crystal	case	method	remark	ΔH(298 K) relative to separated reactants [kJ mol⁻¹]
reactant complex of the gas-phase protolysis Ir(C2H4)2Cp + HI → Ir(C2H4)2I + CpH	2S+1 = 1	PBE0-D3(BJ)//ωB97X-D3(BJ)	not checked against measurements	-32.7
reactant complex of the gas-phase reaction CoCp(CO) + SiH(OSiH3)3 → CoH(Si(OSiH3)3)Cp(CO)	triplet; second reactant: a molecular model of a hydride; surface modeled: silica	PW6B95-D3(BJ)//ωB97X-D3(BJ)	not checked against measurements	-45.3